First-principles data

Formula & Space group & Method & Remark & Result \\
\hline
C$_{20}$H$_{16}$Cu$_{2}$N$_{4}$O$_{21}$V$_{8}$ & P$\bar{1}$, no. 2 & HSE06 & - & computed band gap 1.91 eV \\
MgZrS$_{3}$ & P2$_{1}$/m, no. 11 & r2SCAN & - & shear modulus 28.1 GPa; modulus of elasticity in tension 71.5 GPa; Poisson's ratio 0.27; mass density 3.27 g/cm^3; bulk modulus 50.1 GPa; A$_{U}$ 1.1 \\
Ba2MgSnS5 & Cmc21 & r2SCAN+rVV10 shifted to the HSE06 gap & - & computed absorption onset relative to the band gap 0.23 eV; energy at which direct absorption first reaches 10 per micrometre 3.91 eV; direct absorption coefficient at 589 nm 2.7 per μm; ideal PCE at 0.5 μm absorber thickness (direct transitions only) 25.4 % \\
CrMnPt$_{2}$ & Pmmm, no. 47 & r2SCAN & - & formation energy -0.61 eV atom⁻¹ \\
Na$_{4}$MgH$_{6}$ & Cc, no. 9 & r2SCAN & - & energy offset between the first and second valence bands 0.06 eV \\
ScNi4Al & F-43m & r2SCAN & - & unscreened plasma energy of the conduction electrons 3.70 eV; energy of the lowest-lying plasmon 12.87 eV; negative of the ratio of the real to the imaginary part of the permittivity at 633 nm 0.37; total solar absorptance of an opaque surface 37 %; luminous transmittance T$_{lum}$ for a 10 nm thin film 30 %; average imaginary part of the interband relative permittivity (800–2500 nm) 52 \\
LaAl2 & P63/mmc & r2SCAN & - & L* value 84; a* -1; CIE 1976 b* coordinate 0.00; metric chroma C*$_{ab}$ 1 \\
K$_{3}$La$_{2}$HoTe$_{6}$ & C2/m, no. 12 & HSE06 & 4f levels left out & computed band gap 2.12 eV \\